Compound; Case; Theory; Remark; Energy of molecular adsorption, with negative values meaning bound [eV]
amorphous SiO2 with 4.1 OH per nm²; "MoO2Cl2 adsorbed on a full inhibitor layer of dichlorodimethylsilane (bound by SiMe2Cl2 + H* → SiC2H6Cl* + HCl; 2.8 per nm²), 1.45 nm² cell"; HSE06-D3(BJ)//r2SCAN+rVV10; "not checked against measurements; one patch of a glass that a learned potential made; the slab has a lower form"; -0.57